compound; space group; case; method; remark; result
TiSTe; -; nanosheet, uniaxial ε = +1% along the shortest lattice translation; r²SCAN+SOC; doubtful; density of states within about 0.2 eV of the Fermi level 0.265 states/eV per atom
WMoAgAl5; P4/mmm; +3.6% biaxial strain in the (100) plane, other dimensions held; DFT-LDA; -; "density of states within about 0.2 eV of the Fermi level 0.217 states/eV per atom; energy relative to the unstrained cell 38.36 meV/atom; mean in-plane stress, positive in tension 10.56 GPa"
MoGeSi; I4mm; -; r²SCAN; doubtful; density of states within about 0.2 eV of the Fermi level 0.084 states/eV per atom
ordered Hf0.5Ti0.5Te3; -; nanosheet; GGA-PBEsol; -; density of states within about 0.2 eV of the Fermi level 0.383 states/eV per atom